Simulation summary

YPt<sub>2</sub>GaGe (space group No. 129), (100) surface, thickness t = 6.2 Å | GGA-PBEsol | density of states within about 0.2 eV of the Fermi level 0.602 states/eV per atom
NbRh (space group No. 11), (001) surface, thickness t = 9.7 Å | HSE | density of states within about 0.2 eV of the Fermi level 0.532 states/eV per atom
Rh2NiAl3 (space group P4/mmm), (110) surface, 6.3 Å film | GGA-PBEsol | density of states within about 0.2 eV of the Fermi level 0.410 states/eV per atom
SrRu2Ge2 (space group Fddd), (010) surface, 7.8 Å film | rMS-RPBEl | density of states within about 0.2 eV of the Fermi level 0.688 states/eV per atom
CaNiAgGe (space group No. 129) | LDA | density of states within about 0.2 eV of the Fermi level 0.626 states/eV per atom
Ta5VMo4 (space group P4/mmm), (110) surface, 9.0 Å film | r²SCAN | density of states within about 0.2 eV of the Fermi level 0.881 states/eV per atom
MgScCuZn (space group No. 216), (110) surface, thickness t = 4.5 Å | r²SCAN | density of states within about 0.2 eV of the Fermi level 0.582 states/eV per atom
Ta<sub>2</sub>CrS<sub>6</sub> (space group No. 12), two-dimensional (2D) nanosheet, 2-layer-thick film | GGA-PBEsol | density of states within about 0.2 eV of the Fermi level 0.280 states/eV per atom | spin polarisation near the Fermi level -48.03 % | largest spin moment on one atom 2.848 μB
Nb<sub>2</sub>W (space group No. 139), (001) surface, thickness t = 9.7 Å | GGA-PBEsol | density of states within about 0.2 eV of the Fermi level 1.321 states/eV per atom
AgInSn<sub>3</sub> (space group No. 12), (001) surface, thickness t = 17.4 Å | LDA | density of states within about 0.2 eV of the Fermi level 0.475 states/eV per atom
RuCo<sub>2</sub>CuAl<sub>4</sub> (space group No. 139), (100) surface, thickness t = 3.9 Å | HSE (remark: doubtful) | density of states within about 0.2 eV of the Fermi level 0.197 states/eV per atom
TaPt<sub>2</sub>Ni (space group No. 59), (100) surface, thickness t = 8.8 Å | r²SCAN | density of states within about 0.2 eV of the Fermi level 0.595 states/eV per atom
Pd<sub>2</sub>Sn<sub>3</sub> (space group No. 194) | LDA | density of states within about 0.2 eV of the Fermi level 0.318 states/eV per atom
Nb<sub>2</sub>W<sub>4</sub>Mo<sub>3</sub> (space group No. 164), (10-10) surface, thickness t = 7.8 Å | HSE | density of states within about 0.2 eV of the Fermi level 0.512 states/eV per atom
SrMgAl<sub>4</sub> (space group No. 191), (10-10) surface, thickness t = 12.0 Å | HSE (remark: doubtful) | density of states within about 0.2 eV of the Fermi level 0.307 states/eV per atom
CoV (space group No. 221) | r²SCAN | density of states within about 0.2 eV of the Fermi level 0.503 states/eV per atom | mean Fermi velocity 3.117 10⁵ m/s | spin polarisation near the Fermi level 68.29 % | largest spin moment on one atom 1.551 μB